DFT results

amorphous InGaZnO4 (cooled at 270 K/ps), In atom (bonded to 5 O; 3.65 Å from the defect) at interstitial H (charge -1; as a hydroxyl; nearest metals Ga at 2.5 Å, Zn at 2.6 Å, Ga at 2.6 Å, In at 2.8 Å and Ga at 3.0 Å); DFT (r2SCAN) (remark: such values missed their lab check, which had only other elements; a learned potential made the glass; metals trap two of the electrons, and in HSE06 such forms are almost never as stable as charge +1; includes a lasting rearrangement of the glass); C_Q (e²qQ/h) of ¹¹⁵In 172 MHz; EFG asymmetry parameter η 0.84